TaNbAl6 (C2/m) was studied in MS2, where its density of states within about 0.2 eV of the Fermi level equals 0.123 states/eV per atom.
Within GGA-PBEsol, Zr2SiN3 (P-3m1) (remark: doubtful: the average over energy may be far from the value at the Fermi level itself, and can even change the other way) is found to have a density of states within about 0.2 eV of the Fermi level of 0.343 states/eV per atom.
SiGe (P63/mmc) was studied in optB86b-vdW, where its density of states within about 0.2 eV of the Fermi level equals 0.455 states/eV per atom.
Within DFT-LDA, PdNiSi (P-62m) (+1.5% uniaxial strain along [0001]) is found to have a density of states within about 0.2 eV of the Fermi level of 0.247 states/eV per atom.